Simulation summary

CuAlP2Se6 (space group R3, No. 146) by r2SCAN+rVV10 => minimum phosphorus–selenium bond distance d_min 2.19 Å, nearest-neighbour spacing d(P–P) 2.21 Å, minimum copper–selenium bond distance d_min 2.33 Å, minimum aluminum–selenium bond distance d_min 2.53 Å
AgAlSe2 (space group P42/m, No. 84) by r2SCAN+rVV10 => minimum aluminum–selenium bond distance d_min 2.41 Å, minimum silver–selenium bond distance d_min 2.50 Å
ScRh3O6 (space group Cmmm, No. 65) by DFT (r2SCAN) => minimum rhodium–oxygen bond distance d_min 1.94 Å, minimum scandium–oxygen bond distance d_min 2.13 Å
Nb2PdS5 (space group C2/m) by DFT (r2SCAN) => minimum palladium–sulfur bond distance d_min 2.34 Å, minimum niobium–sulfur bond distance d_min 2.46 Å
BaMgO2 (space group P3121, No. 152) by DFT (r2SCAN) => minimum magnesium–oxygen bond distance d_min 1.94 Å, minimum barium–oxygen bond distance d_min 2.69 Å
Sr3BiAs (space group Pmmn, No. 59) by r2SCAN+rVV10 => minimum strontium–arsenic bond distance d_min 3.14 Å, minimum strontium–bismuth bond distance d_min 3.25 Å
ordered ZrSe0.5S1.5 (space group C2/m, No. 12) by r2SCAN+rVV10 => minimum zirconium–sulfur bond distance d_min 2.55 Å, minimum zirconium–selenium bond distance d_min 2.69 Å
CuAlTeS (space group Cc, No. 9) by DFT (r2SCAN) => minimum aluminum–sulfur bond distance d_min 2.29 Å, minimum copper–sulfur bond distance d_min 2.31 Å, minimum copper–tellurium bond distance d_min 2.59 Å